Relaxed structures from a DFT study of Al on Si's site next to N on O's site in HfSiO4 (I41/amd)

They can include metastable forms, forms that only their symmetry keeps from distorting, and reference structures, such as a clean host or a free molecule. Many lattices were held, and may come from another functional. Learned potentials proposed many of the starting structures, and made any amorphous part.

A supercell with the defect (1 Al, 30 Hf, 1 N, 119 O and 29 Si atoms, charge +3, net moment 1 μB), relaxed in HSE06:
180
Lattice="9.8718 3.2906 8.9562 3.2906 -9.8718 -8.9562 -3.2906 9.8718 -8.9562" pbc="T T T"
O -0.004 0.425 -16.764
Si 0.003 1.642 -15.686
O 1.205 -1.68 -15.252
O 1.217 1.645 -14.603
Hf 3.271 1.666 -14.183
O 3.254 -0.43 -13.812
O 0.023 3.716 -13.095
Si 3.302 -1.557 -12.661
Hf 0.014 1.641 -12.69
O 2.084 -4.912 -12.284
O 2.089 1.648 -12.287
O 4.511 1.649 -12.275
O 2.086 -1.679 -11.621
O 4.554 -1.51 -11.632
Si 3.319 -4.931 -11.213
Si 3.291 1.652 -11.193
Hf 0 4.926 -11.196
O 6.584 0.403 -10.948
O 0.006 0.428 -10.786
O 0.017 2.859 -10.776
O 6.573 2.855 -10.796
O 3.301 -6.139 -10.125
O 3.352 -3.708 -10.142
O 3.265 0.43 -10.121
O 3.29 2.862 -10.105
Si 6.564 1.579 -9.773
Hf 3.294 -8.228 -9.709
Hf 3.276 -1.638 -9.688
Si 0.009 1.642 -9.704
Hf 3.295 4.933 -9.717
O 1.208 -1.657 -9.293
O 5.377 -1.676 -9.284
O -1.203 4.933 -9.281
O 5.366 4.929 -9.281
O 1.229 4.99 -9.26
O 5.357 1.581 -8.681
O 7.767 1.581 -8.675
O -1.274 8.247 -8.665
O 5.393 -4.982 -8.6
O 1.218 1.638 -8.617
Hf 3.339 -4.947 -8.237
Si 6.583 -1.662 -8.185
Hf 3.29 1.638 -8.22
Si 6.584 4.935 -8.204
Si 0.003 4.96 -8.193
O 3.296 -7.016 -7.813
O 3.289 -2.869 -7.814
O 3.288 -0.44 -7.814
O 3.264 3.747 -7.775
O 3.421 6.212 -7.771
O 6.59 -2.874 -7.116
O 6.572 -0.441 -7.124
O 0.025 3.739 -7.103
O 6.58 3.715 -7.135
O -0.055 6.165 -7.094
O 6.582 6.151 -7.116
Hf -0.087 8.308 -6.858
Hf 6.611 -4.936 -6.685
Si 3.293 -1.655 -6.733
Hf 0.013 1.62 -6.735
Hf 6.57 1.633 -6.738
Si 3.378 4.967 -6.737
O 1.98 8.133 -6.48
O 2.151 -4.959 -6.323
O 4.546 -4.944 -6.308
O 2.076 1.648 -6.316
O 8.645 1.647 -6.325
O 4.501 1.665 -6.335
O 4.483 8.555 -6.039
O 4.5 -1.653 -5.652
O 2.078 -1.649 -5.652
O 2.096 5.239 -5.683
O 8.644 -1.632 -5.621
O 4.509 4.927 -5.587
O 8.665 4.943 -5.643
Si 3.354 -4.947 -5.217
Hf 6.567 -1.643 -5.223
Si 9.85 1.645 -5.229
Si 3.294 1.653 -5.244
Hf -0.117 4.834 -5.224
Hf 6.616 4.92 -5.217
Al 2.009 6.986 -5.223
N 4.042 9.064 -5.088
O 6.607 -6.147 -4.798
O 6.586 -3.718 -4.796
O -0.015 0.425 -4.821
O 6.57 0.437 -4.825
O 0.005 2.842 -4.815
O 6.582 2.863 -4.819
O 6.551 7.028 -4.839
O 0.27 7.023 -4.746
O 3.301 -3.731 -4.153
O 3.303 0.443 -4.167
O 3.264 2.882 -4.172
O 9.891 -3.676 -4.11
O 9.856 0.438 -4.133
O 9.866 2.859 -4.15
O 3.205 7.03 -4
Hf 3.272 -1.649 -3.771
Si 6.589 -4.93 -3.718
Hf 9.829 -1.616 -3.69
Si -0.005 1.625 -3.727
Si 6.576 1.647 -3.741
Si 6.583 8.221 -3.725
Hf 3.383 4.885 -3.616
O 1.237 4.904 -3.354
O 1.189 -1.634 -3.343
O 5.336 -1.642 -3.334
O 7.769 -1.636 -3.319
O 5.408 4.939 -3.287
O 7.817 4.952 -3.32
O 1.212 1.638 -2.657
O 5.361 1.66 -2.66
O 5.332 8.249 -2.68
O 5.374 -4.942 -2.636
O 7.802 -4.928 -2.634
O 7.784 1.646 -2.649
O 7.784 8.189 -2.636
Si 6.545 -1.64 -2.259
Hf 3.287 1.617 -2.258
Hf 9.874 -4.886 -2.196
Hf 9.851 1.651 -2.237
Si 6.629 4.942 -2.212
Hf 3.301 8.109 -2.133
O 3.22 -2.87 -1.874
O 3.226 -0.431 -1.885
O 9.814 -2.834 -1.777
O 9.821 -0.425 -1.79
O 3.333 3.691 -1.811
O 3.335 6.088 -1.751
O 6.542 -2.848 -1.165
O 6.545 -0.429 -1.172
O 6.57 10.296 -1.178
O 6.617 3.726 -1.138
O 6.592 6.154 -1.135
Si 3.199 -1.647 -0.826
Hf 6.58 1.659 -0.759
Si 9.81 -1.625 -0.685
Si 3.33 4.866 -0.687
Hf 6.602 8.229 -0.732
O 11.082 -4.918 -0.336
O 4.51 1.64 -0.347
O 8.648 1.637 -0.328
O 2.08 1.666 -0.35
O 4.504 8.209 -0.321
O 4.423 -1.626 0.228
O 11.088 -1.635 0.339
O 8.674 4.933 0.346
O 4.539 4.889 0.378
O 8.629 -1.63 0.46
Hf 6.444 -1.636 0.653
Si 9.865 1.628 0.746
Si 3.294 1.68 0.727
Hf 6.522 11.514 0.723
Hf 6.605 4.938 0.771
O 6.568 0.394 1.169
O 6.579 2.844 1.188
O 6.585 7.018 1.172
O 6.568 9.442 1.151
O 9.871 0.415 1.84
O 3.281 0.459 1.797
O 9.858 2.837 1.835
O 3.32 2.862 1.841
Hf 10.06 -1.654 2.243
Si 6.559 1.615 2.238
Si 6.55 8.238 2.242
O 5.39 4.967 2.677
O 7.816 4.969 2.665
O 7.768 1.566 3.347
O 7.767 8.245 3.334
O 5.381 1.594 3.367
Hf 9.897 1.648 3.731
Si 6.603 5.012 3.741
O 9.954 -0.441 4.139
O 6.596 3.788 4.823
Hf 6.571 1.834 5.22
O 8.636 1.636 5.611
O 8.651 4.946 6.306
Si 9.85 1.643 6.701
O 9.833 2.857 7.781
